Calculated properties

Within PBEsol, the 2H-SiC(11$\bar{2}$0) surface (space group P6$_{3}$mc, hexagonal) (9.2 Å film, hydrogen-capped) is found to have an EA of 2.4 eV.
Within PBE, the theta-Al$_{2}$O$_{3}$(001) surface (16.4 Å film) is found to have an EA of 4.0 eV. In the lab, Al2O3 (phase not stated) shows an electron affinity of 1.35 eV.
Within revPBE+D3(BJ), the (100) surface of Ga3PAs2 (space group Imm2) (7.9 Å film) is found to have an EA of 3.9 eV.
An atomically thin sheet of BiSbSeTe$_{2}$ was studied in LDA, where its EA equals 4.5 eV.
Within r²SCAN+rVV10, an atomically thin sheet of monoclinic PtSnS$_{2}$Se$_{2}$ (space group P2/m, monoclinic) (3 layers) is found to have an EA of 4.9 eV.
Within PBEsol, the orthorhombic FeKCl$_{3}$(001) surface (space group Pnma, orthorhombic) (7.1 Å film) is found to have an EA of 3.9 eV.
Within PBE+D3, the trigonal Zn$_{2}$SrN$_{2}$(11$\bar{2}$0) surface (space group P$\bar{3}$m1, trigonal) (5.4 Å film) is found to have an EA of 3.3 eV.
Within PBEsol, the (001) surface of NaBiO2 (space group C2/c) (4.8 Å film) is found to have an EA of 2.5 eV.